compound; symmetry; case; method; remark; result
(112̄0)-oriented Bi₂ZrHf₃As₂ surface; No. 156; film thickness 5.9 Å; HSE; -; mean density of states in a window of roughly ±0.2 eV centred on E_F 0.248 states/eV per atom
CaTi2N3; Immm; (010) surface, 10.3 Å film; MS-B86bl; -; mean density of states in a window of roughly ±0.2 eV centred on E_F 0.349 states/eV per atom
Ti3InN; C2/m; (100) surface, 4.4 Å film; GGA-PBEsol; -; mean density of states in a window of roughly ±0.2 eV centred on E_F 1.163 states/eV per atom
BiIn₂Au₂; No. 36; -; GGA-PBEsol; -; "mean density of states in a window of roughly ±0.2 eV centred on E_F 0.351 states/eV per atom; Hill-averaged shear modulus G_H 14.42 GPa; polycrystalline Young's modulus (Hill) 40.44 GPa; Poisson's ratio (Voigt–Reuss–Hill average) 0.402; speed of sound (longitudinal, polycrystalline) 2.710 km/s; polycrystalline shear wave velocity 1.097 km/s"
(112̄0)-oriented InVTiC surface; No. 186; film thickness 4.6 Å; GGA-PBEsol; -; mean density of states in a window of roughly ±0.2 eV centred on E_F 0.610 states/eV per atom
(311)-oriented L12 Ru₃Nb surface; -; film thickness 4.6 Å; GGA-PBEsol; -; mean density of states in a window of roughly ±0.2 eV centred on E_F 1.303 states/eV per atom
ZnCuPt₂; No. 166; -; LDA (VWN); -; "mean density of states in a window of roughly ±0.2 eV centred on E_F 0.482 states/eV per atom; Fermi-surface average of v_F 6.951 10⁵ m/s"
Ti2CrIr; Fm-3m; (110) surface, 4.3 Å film; GGA-PBEsol; -; "mean density of states in a window of roughly ±0.2 eV centred on E_F 1.372 states/eV per atom; electron spin polarization in an energy window around E_F -29.14 %; max. atomic spin moment m_s 2.445 Bohr magnetons"
(101̄0)-oriented InAu surface; No. 194; film thickness 3.7 Å; r²SCAN; doubtful; mean density of states in a window of roughly ±0.2 eV centred on E_F 0.449 states/eV per atom
CuSmSi; No. 194; -; HSEsol; -; "mean density of states in a window of roughly ±0.2 eV centred on E_F 0.491 states/eV per atom; electron spin polarization in an energy window around E_F 71.84 %; max. atomic spin moment m_s 5.148 Bohr magnetons"
(100)-oriented Sn₆In₅ surface; No. 12; film thickness 9.1 Å; r²SCAN; doubtful; mean density of states in a window of roughly ±0.2 eV centred on E_F 0.403 states/eV per atom
(001)-oriented Zn₂Au₂Ni surface; No. 12; film thickness 15.9 Å; GGA-PBEsol; -; mean density of states in a window of roughly ±0.2 eV centred on E_F 0.421 states/eV per atom
(100)-oriented SnIr₂U₂ surface; No. 127; film thickness 7.6 Å; r²SCAN; -; "mean density of states in a window of roughly ±0.2 eV centred on E_F 1.169 states/eV per atom; electron spin polarization in an energy window around E_F 48.44 %; max. atomic spin moment m_s 2.359 Bohr magnetons"
NiRuCaSi₂; No. 119; -; BEEF-vdW; -; mean density of states in a window of roughly ±0.2 eV centred on E_F 0.381 states/eV per atom
(100)-oriented InPt₂U₂ surface; No. 127; film thickness 11.5 Å; GGA-PBEsol; not the ground state; "mean density of states in a window of roughly ±0.2 eV centred on E_F 2.573 states/eV per atom; electron spin polarization in an energy window around E_F 70.14 %; max. atomic spin moment m_s 2.328 Bohr magnetons"
(101̄1)-oriented Al₂ZnLa₄ surface; No. 166; film thickness 13.4 Å; r²SCAN; -; mean density of states in a window of roughly ±0.2 eV centred on E_F 0.953 states/eV per atom